Computed values

1. K2LiSb3O9 (space group P-3): an optimally tuned hybrid (PBE-based) tuned short-range Fock exchange fraction α 27.3 %, spread of the WF selected for tuning 0.94 Å²
2. rhombohedral AsInTeZn (space group R3m): an optimally tuned hybrid (PBE-based) tuned short-range Fock exchange fraction α 30.8 %, spread of the WF selected for tuning 3.50 Å²
3. LiAsSe2 (space group Cc): an optimally tuned hybrid (PBE-based) tuned short-range Fock exchange fraction α 33.6 %, spread of the WF selected for tuning 2.37 Å²
4. triclinic Cs₁₄O₁₆P₄Te₃ (space group P1): an optimally tuned hybrid (PBE-based) tuned short-range Fock exchange fraction α 34.5 %, spread of the WF selected for tuning 3.16 Å²
5. dolomite-type B₂MgO₆Sn: an optimally tuned hybrid (PBE-based) tuned short-range Fock exchange fraction α 31.5 %, spread of the WF selected for tuning 0.89 Å²
6. YVO4 (space group I41/amd): an optimally tuned hybrid (PBE-based) tuned short-range Fock exchange fraction α 22.9 %, spread of the WF selected for tuning 1.11 Å²
7. α-cristobalite GaO₄P: an optimally tuned hybrid (PBE-based) tuned short-range Fock exchange fraction α 35.7 %, spread of the WF selected for tuning 1.61 Å²
8. C-type Lu₂O₇Si₂: an optimally tuned hybrid (PBE-based) tuned short-range Fock exchange fraction α 33.6 %, spread of the WF selected for tuning 0.93 Å²